First-principles data

Within PET-OMat-S (machine-learned potential), neutral hydrogen at an interstitial site (H_{i}) in rhombohedral BeZnSe2 (R3m) (28-atom cell, from the pure elements) is found to have a formation energy of 1.7 eV. Within HSE06, a two-dimensional crystal of WSSe (remark: doubtful) is found to have an electron affinity χ of 3.3 eV.